First-principles data

[r2SCAN+rVV10] BeGeN2 (Pna2_1, no. 33): compression modulus = 211 GPa